Calculations on an isolated Rh adatom at an Mg-alloyed A-type step edge on Rh(111) (Mg in alternate edge sites) with r²SCAN+rVV10 (remark: this method missed its lab check on barriers; the adatom is metastable, as it's lower once it enters or rearranges the surface; the program warned about an electronic state; the slab's magnetism may be an artefact; the added element's arrangement is assumed) yield a step-edge crossing barrier for a downward hop, referenced to the adatom at the upper edge of 1.118 eV and a downhill exchange barrier at the step, from the upper edge of 0.185 eV. Calculations on a single Ru adatom at the triangular-microfacet B-type step edge of Ru(0001), In-substituted at every third edge site with r²SCAN+rVV10 (remark: this method missed its lab check on barriers; the adatom is metastable, as it's lower once it enters or rearranges the surface; functionals disagree on its spin; the slab's magnetism may be an artefact; the added element's arrangement is assumed) yield a step-edge crossing barrier for a downward hop, referenced to the adatom at the upper edge of 0.815 eV and a downhill exchange barrier at the step, from the upper edge of 0.341 eV.